DFT results

NiPdAuZn3 in I4/mmm, No. 139 / GGA-PBEsol / volume 13 Å³ per atom
Ag8In2Ga in C2/m / MS0 (remark: doubtful: it includes the strain energy of another functional's geometry) / formation enthalpy -0.1 eV atom⁻¹
Ti4InC2P in P-6m2, (11-20) surface, 6.2 Å film / r²SCAN / DOS near EF (about ±0.2 eV) 0.611 states/eV per atom
Y4Si3GeO14 in P21, No. 4 / HSE / Ge–neighbour distance averaged over the 4 closest atoms 1.748 Å / Si–neighbour distance averaged over the 4 closest atoms 1.638 Å